Simulation summary

| crystal | symmetry | case | theory | remark | result |
|---|---|---|---|---|---|
| AuInF4 | Cmmm | - | r2SCAN+D3(BJ) | - | density 6.408 g/cm³; mean distance to the nearest neighbour 2.128 Å; lattice constant a 7.642 Å; lattice constant c 3.288 Å; mean distance from the In site to its 6 nearest neighbours 2.090 Å |
| tetragonal La$_2$O$_2$Te | I4/mmm | +2% (001) biaxial strain, out-of-plane dimension fixed | HSE06 hybrid DFT | - | calculated smallest direct gap 3.040 eV |
| Hf5C4N | R-3m | - | r2SCAN+rVV10 | - | calculated band gap 0.00 eV |
| PdPb4 | Ccce | -0.5% uniaxial strain along [010] | EAM (force field) | - | volume 28.9 Å³/atom |
| Ge2SbAlTe5 | P3m1 | P3m1 order with 30% unlike pairs | rev-vdW-DF2 | - | formation energy -0.17 eV/atom |
| orthorhombic AuGa | Cmmm | - | DFT (PBEsol) | doubtful: it relaxed to a cell whose proportions differ from the given one's by over 8% | formation energy -0.11 eV/atom |
| LaGdW2N6 | Amm2 | - | PBE+U | - | volume 13.3 Å³/atom |
| rhombohedral AgNO$_3$ | R-3c | - | GW (G0W0 from PBE) | - | calculated smallest direct gap 3.520 eV |
| CoBrCl | - | free-standing 2D crystal, both in-plane lattice constants changed by +0.5% | DFT (PBEsol) | without LO-TO splitting | highest zone-center phonon 246 cm-1 |
| AlB2-type NbB$_2$ | - | +2.4% (0001) biaxial strain, out-of-plane dimension fixed | optB88-vdW | - | lowest optical phonon at the zone centre (negative if imaginary) 375.8 cm⁻¹ |
| CSi7 | Pm | - | PET-OMAD-S (machine-learned potential) | - | shear modulus (Hill average) 59.27 GPa; Young's modulus (Hill average) 148.9 GPa; Poisson's ratio (Hill average) 0.256; Vickers hardness (empirical estimate) 8.950 GPa; longitudinal speed of sound in a polycrystal 8.463 km/s; transverse speed of sound in a polycrystal 4.846 km/s |
| tetragonal KB$_{12}$Si | P4/mmm | - | DFT (PBEsol) | - | formation energy 0.22 eV/atom |